[HSE06 hybrid DFT] zinc-blende Ge₀.₅Si₀.₅ [F4̄3m, #216], point defect W_Ge, ordered cell, defect charge -2 (remark: from a small supercell, whose images affect the defect strongly): d(W–Si) for the 4 closest Si atoms = 2.37 Å, k_stretch(W–Si) for the 4 nearest Si atoms = 12.3 eV/Å²